DFT results

According to the RPA on formation and cohesion (on r2SCAN's orbitals), CuScS2 [P3m1, #156] has a RPA cohesive energy of 4.64 eV atom⁻¹ and a formation energy E_f at the RPA level of -1.48 eV atom⁻¹. At the the RPA on formation and cohesion (on r2SCAN's orbitals) level, Ti3Fe2Be [P4/mmm, #123] shows a RPA cohesive energy of 4.55 eV atom⁻¹.